Calculated properties

crystal & case & theory & remark & result \\
\hline
amorphous mixed oxide of indium, gallium and zinc in the atomic proportions 4:1:1 & In atom (bonded to 6 O at 2.10 to 2.48 Å), defect-free, melt-quenched sample 5 & LAK on r²SCAN geometries & such values missed their lab check, which had only other elements; a learned potential made the glass; the sign means little, as η is near 1 & ¹¹⁵In quadrupole coupling C_Q (eQV_zz/h) 178 MHz \\
amorphous In2O3 & In atom (bonded to 5 O at 2.05 to 2.19 Å), defect-free, quenched sample 5 & LAK on r²SCAN geometries & such values missed their lab check, which had only other elements; a learned potential made the glass & ¹¹⁵In quadrupole coupling C_Q (eQV_zz/h) 176 MHz \\
amorphous mixed oxide of indium, gallium and zinc in the atomic proportions 3:2:1 & In atom (bonded to 6 O; 3.95 Å from the defect) at an O vacancy holding one H (charge +1; as H on metal; the missing O was bonded to 1 In, 1 Ga and 1 Zn; nearest metals Ga at 1.8 Å, Zn at 1.9 Å, In at 2.3 Å, Ga at 3.2 Å and Ga at 3.5 Å) & HSE06 on r²SCAN geometries & such values missed their lab check, which had only other elements; a learned potential made the glass & ¹¹⁵In quadrupole coupling C_Q (eQV_zz/h) -164 MHz \\
amorphous indium zinc oxide with an atomic In:Zn ratio of 5:1 & In atom (bonded to 6 O; 3.85 Å from the defect) at an O vacancy holding two H (charge 0; as two H on metals; the missing O was bonded to 3 In; nearest metals In at 2.0 Å, In at 2.3 Å, In at 2.5 Å, Zn at 2.9 Å and In at 3.4 Å) & r2SCAN & such values missed their lab check, which had only other elements; a learned potential made the glass; the sign means little, as η is near 1 & ¹¹⁵In quadrupole coupling C_Q (eQV_zz/h) 186 MHz; EFG asymmetry parameter η 0.98 \\
amorphous indium gallium oxide with an atomic In:Ga ratio of 3:1 & In atom (bonded to 7 O; to 6 O without the defect; 2.70 Å from the defect) at interstitial H (charge +1; as a hydroxyl; nearest metals In at 2.7 Å, In at 2.7 Å, In at 2.8 Å, In at 2.9 Å and In at 3.0 Å) & LAK on r²SCAN geometries & such values missed their lab check, which had only other elements; a learned potential made the glass; includes a lasting rearrangement of the glass; the sign means little, as η is near 1 & ¹¹⁵In quadrupole coupling C_Q (eQV_zz/h) 215 MHz \\
amorphous indium zinc oxide with an atomic In:Zn ratio of 1:1 & In atom (bonded to 5 O; to 6 O without the defect; 2.46 Å from the defect) at an O vacancy with one H 4.6 Å away (charge -1; as H on metal; the missing O was bonded to 3 In and 1 Zn; the metals nearest to the vacant site are In at 1.7 Å, In at 2.3 Å, In at 2.5 Å, In at 2.5 Å and Zn at 3.5 Å) & r2SCAN & such values missed their lab check, which had only other elements; a learned potential made the glass; it may ionize in a larger cell; metals trap two of the electrons, and in HSE06 such forms are almost never as stable as charge +1 & ¹¹⁵In quadrupole coupling C_Q (eQV_zz/h) -163 MHz; EFG asymmetry parameter η 0.54 \\
amorphous In-Ga-Zn oxide (In:Ga:Zn = 5:1:6) & In atom (bonded to 5 O; 3.97 Å from the defect) at interstitial H (charge +1; as a hydroxyl; nearest metals Zn at 2.4 Å, In at 2.5 Å, In at 2.6 Å, In at 2.7 Å and In at 3.0 Å) & HSE06 on r²SCAN geometries & such values missed their lab check, which had only other elements; a learned potential made the glass; the structure isn't a minimum in HSE06; the sign means little, as η is near 1 & ¹¹⁵In quadrupole coupling C_Q (eQV_zz/h) 152 MHz \\
amorphous mixed oxide of indium, gallium and zinc in the atomic proportions 3:1:1 & In atom (bonded to 6 O; 3.42 Å from the defect) at an O vacancy (charge +2; the missing O was bonded to 1 In, 1 Ga and 1 Zn; nearest metals In at 2.1 Å, Ga at 2.1 Å, Zn at 2.4 Å, In at 3.2 Å and Ga at 3.3 Å) & r2SCAN & such values missed their lab check, which had only other elements; a learned potential made the glass; the sign means little, as η is near 1 & ¹¹⁵In quadrupole coupling C_Q (eQV_zz/h) 140 MHz; EFG asymmetry parameter η 0.99 \\
amorphous In-Zn oxide (In:Zn = 2:1) & In atom (bonded to 6 O at 2.11 to 2.25 Å), defect-free, quenched sample 7 & r²SCAN with semicore states & such values missed their lab check, which had only other elements; a learned potential made the glass & ¹¹⁵In quadrupole coupling C_Q (eQV_zz/h) 124 MHz \\
amorphous mixed oxide of indium, gallium and zinc in the atomic proportions 2:1:2 & In atom (neighbours O at 2.16, 2.25, 2.31, 2.33 and 2.34 Å; H at 1.87 Å; nearest metal Zn at 2.88 Å; 1.87 Å from the defect) at an O vacancy holding one H (charge -1; as H on metal; the missing O was bonded to 1 In, 1 Ga and 1 Zn; nearest metals Ga at 1.8 Å, Zn at 1.9 Å, Zn at 2.5 Å, In at 2.7 Å and Ga at 3.6 Å) & HSE06 on r²SCAN geometries & such values missed their lab check, which had only other elements; a learned potential made the glass; it may ionize in a larger cell; metals trap two of the electrons, and in HSE06 such forms are almost never as stable as charge +1 & ¹¹⁵In quadrupole coupling C_Q (eQV_zz/h) -164 MHz; EFG asymmetry parameter η 0.41 \\
amorphous indium zinc oxide with an atomic In:Zn ratio of 1:2 & In atom (bonded to 6 O at 2.10 to 2.34 Å), defect-free, melt-quenched sample 5 & r²SCAN with semicore states & such values missed their lab check, which had only other elements; a learned potential made the glass & ¹¹⁵In quadrupole coupling C_Q (eQV_zz/h) 199 MHz \\
amorphous mixed oxide of indium, gallium and zinc in the atomic proportions 10:1:1 & In atom (bonded to 5 O; 3.50 Å from the defect) at an O vacancy (charge +2; the missing O was bonded to 2 In and 1 Ga; nearest metals Ga at 2.1 Å, In at 2.4 Å, In at 2.4 Å, Zn at 2.9 Å and In at 3.5 Å) & r2SCAN & such values missed their lab check, which had only other elements; a learned potential made the glass; the sign means little, as η is near 1 & ¹¹⁵In quadrupole coupling C_Q (eQV_zz/h) -160 MHz; EFG asymmetry parameter η 0.94 \\
amorphous indium gallium oxide with an atomic In:Ga ratio of 1:5 & In atom (bonded to 5 O; 3.13 Å from the defect) at interstitial H (charge +1; as a hydroxyl; nearest metals Ga at 2.3 Å, Ga at 2.5 Å, Ga at 2.7 Å, In at 2.9 Å and In at 3.1 Å) & r2SCAN & such values missed their lab check, which had only other elements; a learned potential made the glass & ¹¹⁵In quadrupole coupling C_Q (eQV_zz/h) 286 MHz; EFG asymmetry parameter η 0.48 \\
amorphous In-Ga oxide (In:Ga = 1:1) & In atom (bonded to 5 O; 3.39 Å from the defect) at an O vacancy holding one H (charge +1; as H on metal; the missing O was bonded to 2 In and 2 Ga; nearest metals Ga at 2.1 Å, In at 2.2 Å, Ga at 2.4 Å, In at 2.9 Å and In at 3.4 Å) & r2SCAN & such values missed their lab check, which had only other elements; a learned potential made the glass; the structure isn't a minimum in HSE06 & ¹¹⁵In quadrupole coupling C_Q (eQV_zz/h) -121 MHz; EFG asymmetry parameter η 0.54 \\
amorphous mixed oxide of indium, gallium and zinc in the atomic proportions 1:4:1 & In atom (bonded to 5 O at 2.05 to 2.19 Å), defect-free, melt-quenched sample 7 & r²SCAN with semicore states & such values missed their lab check, which had only other elements; a learned potential made the glass & ¹¹⁵In quadrupole coupling C_Q (eQV_zz/h) -152 MHz \\
InGaZnO4 (amorphous) & In atom (bonded to 6 O; 3.83 Å from the defect) at an O vacancy with one H 2.3 Å away (charge +1; as H on metal; the missing O was bonded to 1 In, 1 Ga and 2 Zn; the metals nearest to the vacant site are Ga at 2.0 Å, Zn at 2.2 Å, Zn at 2.4 Å, In at 3.0 Å and Ga at 3.1 Å) & r2SCAN & such values missed their lab check, which had only other elements; a learned potential made the glass & ¹¹⁵In quadrupole coupling C_Q (eQV_zz/h) 163 MHz; EFG asymmetry parameter η 0.86 \\
amorphous indium gallium oxide with an atomic In:Ga ratio of 1:2 & In atom (neighbours O at 2.06, 2.18, 2.20, 2.20 and 2.31 Å; nearest metal Ga at 2.99 Å; 3.96 Å from the defect) at an O vacancy (charge +2; the missing O was bonded to 3 In and 1 Ga; nearest metals In at 2.3 Å, In at 2.3 Å, Ga at 2.5 Å, In at 2.9 Å and Ga at 3.6 Å) & LAK on r²SCAN geometries & such values missed their lab check, which had only other elements; a learned potential made the glass; includes a lasting rearrangement of the glass & ¹¹⁵In quadrupole coupling C_Q (eQV_zz/h) -257 MHz; EFG asymmetry parameter η 0.40 \\
amorphous In-Ga-Zn oxide (In:Ga:Zn = 1:2:1) & In atom (bonded to 6 O; to 5 O without the defect; 3.97 Å from the defect) at an O vacancy holding two H (charge 0; as two H on metals; the missing O was bonded to 2 Ga and 1 Zn; nearest metals Zn at 1.7 Å, Ga at 1.9 Å, Ga at 2.1 Å, Ga at 3.1 Å and Zn at 3.3 Å) & r2SCAN & such values missed their lab check, which had only other elements; a learned potential made the glass & ¹¹⁵In quadrupole coupling C_Q (eQV_zz/h) 240 MHz; EFG asymmetry parameter η 0.28 \\
amorphous In-Ga-Zn oxide (In:Ga:Zn = 2:3:1) & In atom (bonded to 5 O; to 6 O without the defect; 2.51 Å from the defect) at an O vacancy (charge 0; the missing O was bonded to 2 In and 1 Ga; nearest metals Ga at 1.5 Å, In at 1.7 Å, In at 2.5 Å, Ga at 2.8 Å and Zn at 3.1 Å) & r2SCAN & such values missed their lab check, which had only other elements; a learned potential made the glass & ¹¹⁵In quadrupole coupling C_Q (eQV_zz/h) 207 MHz; EFG asymmetry parameter η 0.69 \\
amorphous indium gallium oxide with an atomic In:Ga ratio of 2:1 & In atom (bonded to 5 O; to 6 O without the defect; 2.60 Å from the defect) at an O vacancy (charge 0; the missing O was bonded to 4 In; nearest metals In at 1.6 Å, In at 2.2 Å, In at 2.2 Å, In at 2.6 Å and In at 3.6 Å) & LAK on r²SCAN geometries & such values missed their lab check, which had only other elements; a learned potential made the glass & ¹¹⁵In quadrupole coupling C_Q (eQV_zz/h) -251 MHz \\
amorphous mixed oxide of indium, gallium and zinc in the atomic proportions 5:1:3 & In atom (neighbours O at 2.02, 2.07, 2.26 and 2.27 Å; H at 1.79 Å; nearest metal Zn at 3.31 Å; 1.79 Å from the defect) at an O vacancy holding two H (charge +2; as one H on metal and a hydroxyl; the missing O was bonded to 2 In, 1 Ga and 1 Zn; nearest metals In at 2.2 Å, Zn at 2.2 Å, In at 2.3 Å, Ga at 2.3 Å and In at 3.4 Å) & HSE06 on r²SCAN geometries & such values missed their lab check, which had only other elements; a learned potential made the glass & ¹¹⁵In quadrupole coupling C_Q (eQV_zz/h) 259 MHz; EFG asymmetry parameter η 0.09 \\
amorphous mixed oxide of indium, gallium and zinc in the atomic proportions 1:3:6 & In atom (bonded to 5 O at 2.10 to 2.29 Å), defect-free, melt-quenched sample 7 & r²SCAN with semicore states & such values missed their lab check, which had only other elements; a learned potential made the glass & ¹¹⁵In quadrupole coupling C_Q (eQV_zz/h) 182 MHz \\
amorphous mixed oxide of indium, gallium and zinc in the atomic proportions 2:1:3 & In atom (bonded to 5 O; to 6 O without the defect; 2.41 Å from the defect) at an O vacancy holding two H (charge +2; as one H on metal and a hydroxyl; the missing O was bonded to 3 In and 1 Zn; nearest metals In at 2.0 Å, Zn at 2.3 Å, In at 2.4 Å, In at 2.8 Å and Zn at 2.8 Å) & r2SCAN & such values missed their lab check, which had only other elements; a learned potential made the glass & ¹¹⁵In quadrupole coupling C_Q (eQV_zz/h) -242 MHz; EFG asymmetry parameter η 0.75 \\
amorphous In-Ga-Zn oxide (In:Ga:Zn = 2:1:1) & In atom (bonded to 5 O; 2.80 Å from the defect) at an O vacancy with one H 2.1 Å away (charge -1; as H on metal; the missing O was bonded to 2 In and 1 Ga; the metals nearest to the vacant site are Ga at 1.5 Å, In at 1.7 Å, In at 2.3 Å, Ga at 3.8 Å and In at 3.9 Å) & HSE06 on r²SCAN geometries & such values missed their lab check, which had only other elements; a learned potential made the glass; metals trap two of the electrons, and in HSE06 such forms are almost never as stable as charge +1 & ¹¹⁵In quadrupole coupling C_Q (eQV_zz/h) -366 MHz \\
amorphous indium zinc oxide with an atomic In:Zn ratio of 1:5 & In atom (bonded to 5 O; 3.21 Å from the defect) at interstitial H (charge -1; as H on metal; nearest metals Zn at 1.6 Å, Zn at 1.6 Å, Zn at 2.6 Å, Zn at 2.7 Å and Zn at 2.9 Å) & HSE06 on r²SCAN geometries & such values missed their lab check, which had only other elements; a learned potential made the glass; the structure isn't a minimum in HSE06; usually not the lowest form at this charge; includes a lasting rearrangement of the glass & ¹¹⁵In quadrupole coupling C_Q (eQV_zz/h) -220 MHz \\
amorphous In-Ga-Zn oxide (In:Ga:Zn = 4:2:3) & In atom (bonded to 5 O; 3.89 Å from the defect) at an O vacancy holding two H (charge 0; as two H on metals; the missing O was bonded to 1 In, 1 Ga and 2 Zn; nearest metals Ga at 1.6 Å, Zn at 1.9 Å, In at 2.5 Å, Zn at 2.7 Å and Zn at 3.4 Å) & r2SCAN & such values missed their lab check, which had only other elements; a learned potential made the glass & ¹¹⁵In quadrupole coupling C_Q (eQV_zz/h) 237 MHz; EFG asymmetry parameter η 0.61 \\
amorphous mixed oxide of indium, gallium and zinc in the atomic proportions 3:1:2 & In atom (bonded to 5 O; to 6 O without the defect; 2.12 Å from the defect) at an O vacancy (charge 0; the missing O was bonded to 4 In; nearest metals In at 2.0 Å, In at 2.1 Å, In at 2.2 Å, In at 2.6 Å and Ga at 3.5 Å) & LAK on r²SCAN geometries & such values missed their lab check, which had only other elements; a learned potential made the glass; includes a lasting rearrangement of the glass & ¹¹⁵In quadrupole coupling C_Q (eQV_zz/h) 213 MHz \\